HSE06 hybrid DFT predicts that N replacing C (NC) in 4H-silicon carbide (remark: shallow levels aren't counted) has a charge state stable across the entire band gap of 1 e.
HSE06 hybrid DFT predicts that Si replacing Ga (SiGa) in β-gallia (C2/m, #12) (remark: shallow levels aren't counted) has a charge state stable across the entire band gap of 1 e.